With r2SCAN+rVV10 with HSE06 band edges, we obtain for Ni replacing Ge (NiGe) in rhombohedral GeTe (with the pure elements as reservoirs) (remark: not checked against measurements) a formation energy with Fermi level in mid gap of 0.20 eV and a most stable charge with Fermi level in mid gap of -2 e.
Calculations on an In atom (bonded to 5 O; to 6 O without the defect; 2.19 Å from the defect) at an O vacancy (charge 0; the missing O was bonded to 2 In and 1 Zn; nearest metals Zn at 1.7 Å, In at 1.8 Å, In at 2.2 Å, Zn at 2.7 Å and Zn at 3.1 Å) in non-crystalline InGaZnO4 with r2SCAN meta-GGA (remark: such values missed their lab check, which had only other elements; a learned potential made the glass) yield a quadrupole coupling C_Q of ¹¹⁵In of -217 MHz and a field-gradient asymmetry η of 0.51.
With HSE06 hybrid DFT, we obtain for an O vacancy with added H and F near the interface of amorphous SiO2 on amorphous InGaZnO4 (1.3 Å into the amorphous InGaZnO4 from interface 1) (remark: one site in one model; shallow levels aren't counted) a stable charge across the gap of amorphous InGaZnO4 of 2 e.
With PBEsol ΔSCF on r2SCAN+rVV10 geometries, we obtain for a Br atom (in Br2HHfO; bonded to Hf, and to Hf of the surface; one of 2 alike) of the adsorbed product of the step O-HfBr3* + H2O → O-HfBr2(OH)* + HBr (earlier: HfBr4 binds at O-H and loses Br as HBr) on hydroxylated monoclinic HfO2(-111), with 2.3 terminal OH and 2.3 bridging OH per nm² (coverage 0.76 per nm²) (remark: its lab check passed, but had no case like this; the product may have lower forms) a core-level Br 3d5/2 binding energy (from the vacuum level of the adsorbate-free surface, calibrated to one measured line) of 73.94 eV.
With LC-ωPBE-D3(BJ)/SMD//B3LYP-D4, we obtain for the aqueous cleavage of the Si-O bond of SiF3-OGe(OH)3 (a cluster model of SiGe's oxide) by water (helped by H3PO4) (3 further explicit waters, etchant at 1 mol/L, associative path) (remark: this method missed its lab check; the change with temperature is unreliable) a log10 of the Eyring rate per bond in s⁻¹ (80 °C, 1 mol/L of etchant) of 5.0 and a log10 of the Eyring rate per bond in s⁻¹ (160 °C, 1 mol/L of etchant) of 4.2.
With harmonic transition-state theory on rev-vdW-DF2, we obtain for dissociation of adsorbed NH3 into adsorbed NH2 and an adsorbed H atom on Si-terminated PtSi(011) (axes b < a < c) (remark: this method missed its lab check on barriers) a log10 of the forward rate constant in s⁻¹ (200 °C) of 5.1, a log10 of the forward rate constant in s⁻¹ (300 °C) of 6.3, a log10 of the forward rate constant in s⁻¹ (400 °C) of 7.2, a log10 of the backward rate constant in s⁻¹ (300 °C, per site at unit coverages) of -0.5 and a log10 of the reaction probability per collision from the gas (300 °C) of -0.2.
With rev-vdW-DF2//r2SCAN+rVV10, we obtain for the reaction SiH2CH3* → SiH* + CH4(g) (elimination from an adsorbed fragment; the group's CH3 leaves with one of its own H atoms) at two bonded surface atoms (Ge-SiH2CH3 and Ge-H) on otherwise H-terminated Si(110) (1.25 nm² cell) (remark: not checked against measurements) a reaction energy (to the separated products) of 1.63 eV, a reaction energy (to the adsorbed products, before desorption) of 1.50 eV and a desorption energy of the gaseous product of 0.13 eV.
With rev-vdW-DF2, we obtain for the reaction MoCp(CO)2(NO)* → Mo(cyclo[CCHCHCHCH])(CO)2(NO)* + H* on Mo(110) precovered with 1.7 (Cp) per nm² (1.75 nm² cell) (remark: this method missed its lab check on clean surfaces' barriers; the barrier may be too high, as the path starts above the reactants' lowest state) an energy of the transition state relative to the gas-phase reactant of -3.97 eV.
With r2SCAN + transition-state theory with a kT/h prefactor, we obtain for a Si dangling bond (backed by two C and one N) near the interface of nitrided SiO2 on 4H-SiC(11-20) (0.6 Å into the 4H-SiC from interface 1, total charge 0, reaction: Si-H + H2O → Si-OH + H2) (remark: one path at one site in one model; not checked against measurements) a log10 of the zero-point-corrected forward rate per second (at 125 °C) of 1.3, a log10 of the zero-point-corrected forward rate per second (at 400 °C) of 6.3, a log10 of the zero-point-corrected reverse rate per second (at 125 °C) of -5.6 and a log10 of the zero-point-corrected reverse rate per second (at 400 °C) of 2.2.
Calculations on acetylacetone (enol) adsorbed on clean platinum (111) surface (1.07 nm² cell) with optB88-vdW//r2SCAN+rVV10 (remark: not checked against measurements; its electronic state is in doubt) yield a molecular adsorption energy (negative if bound) of -1.13 eV.
Calculations on an O atom (bonded to 3 Ga; 3.17 Å from the defect) at interstitial H (charge -1; as a hydroxyl; nearest metals Ga at 2.5 Å, Ga at 2.5 Å, Ga at 2.6 Å, Ga at 2.7 Å and Ga at 2.7 Å) in non-crystalline Ga2O3 with LAK on r2SCAN geometries (remark: such values missed their lab check; a learned potential made the glass; metals trap two of the electrons, and in HSE06 such forms are almost never as stable as charge +1; includes a lasting rearrangement of the glass) yield a quadrupole coupling C_Q of ¹⁷O of 5.32 MHz.
Calculations on a substitutional C impurity complexed with a H interstitial (C_Si–H_i) in diamond cubic Si (space group Fd-3m) (charge +1, C3v symmetry, local vibrational mode: the highest of 4, mainly a stretch of C-H) with r2SCAN meta-GGA yield a harmonic wavenumber of 2658 cm-1, a harmonic wavenumber (64-site cell) of 2701 cm-1, a harmonic wavenumber (D in place of the defect's H) of 1952 cm-1 and a harmonic wavenumber (¹³C in place of ¹²C at the defect's C) of 2650 cm-1.